Calculated properties

At the r²SCAN+rVV10 level, Cs2MnNbSe4 [Fddd] shows a formation energy per atom of -1.21 eV atom⁻¹. At the r²SCAN+rVV10 level, Bi2 Ca5 Sn2 [Cmce] shows a formation energy per atom of -0.88 eV atom⁻¹. At the r²SCAN+rVV10 level, Cs2TlI4 [I4/mmm] shows a formation energy per atom of -1.20 eV atom⁻¹. At the r²SCAN+rVV10 level, C11H14N4O9Zn [P-1] shows a formation energy per atom of -0.62 eV atom⁻¹. According to r2SCAN meta-GGA, B1 Ga2 Hf6 [P-62m] has a formation energy per atom of -0.46 eV atom⁻¹. According to r²SCAN+rVV10, C14H8N2O6U [P-1] has a formation energy per atom of -0.54 eV atom⁻¹. According to r2SCAN meta-GGA, Sc3Ag4Ge2 [P-62m] has a formation energy per atom of -0.48 eV atom⁻¹. According to r2SCAN meta-GGA, Li1 Sn1 [P2/m] has a formation energy per atom of -0.33 eV atom⁻¹. In the lab, Li1 Sn1 (ζ) shows a formation enthalpy of -70.2 kJ/mol. According to r2SCAN meta-GGA, Cu1 Ru2 Sc4 [R-3m] has a formation energy per atom of -0.41 eV atom⁻¹. According to r2SCAN meta-GGA, Au1 Ca1 Ga2 Pd1 [P4/nmm] has a formation energy per atom of -0.71 eV atom⁻¹. According to r2SCAN meta-GGA, Cr1 Si4 W1 [P4/mmm] has a formation energy per atom of -0.27 eV atom⁻¹. At the r²SCAN+rVV10 level, Cr1 P2 Rb1 S5 Se2 [C2] shows a formation energy per atom of -0.67 eV atom⁻¹. At the r2SCAN meta-GGA level, La2 Pt1 Si1 [P2_1/m] shows a formation energy per atom of -1.00 eV atom⁻¹. At the r²SCAN+rVV10 level, Ag1 Bi1 Br6 Pb1 [P-31c] shows a formation energy per atom of -0.79 eV atom⁻¹. At the r2SCAN meta-GGA level, Ac6 O12 Sb1 [R-3] shows a formation energy per atom of -3.18 eV atom⁻¹. According to r2SCAN meta-GGA, Cu1 Pd12 Zn3 [P4/mmm] has a formation energy per atom of -0.26 eV atom⁻¹.